Simulation summary

We ran G0W0@r2SCAN (with r2SCAN's spin-orbit coupling added) on Li2W4O8I3Br7 in No. 2 and found that its calculated least direct gap by G0W0 with spin-orbit coupling is 1.20 eV and its calculated excess of the least direct gap over the band gap by G0W0 with spin-orbit coupling is 0.00 eV.